Calculations on a surface Pt atom (bonded to 9 Pt, and to Cl of the adsorbate; level with the adsorbate-free surface's top heavy atom; one of 6 alike) beside the adsorbed product of the step WCl4* → WCl3* + Cl* (earlier: WCl5 dissociates at its bond to Cl) on clean Pt(111) (coverage 0.94 per nm²) with r²SCAN on r²SCAN+rVV10 geometries (remark: the program warned about the relaxation's electronic state; the product may have lower forms) yield an initial-state Bader charge of Pt (no core hole) of 0.06 e, a Bader charge on Pt in the core-hole state, including the charge of the hole of 0.10 e and a spread of the Pt 4f7/2 initial-state shifts across like atoms (highest minus lowest) of 0.06 eV.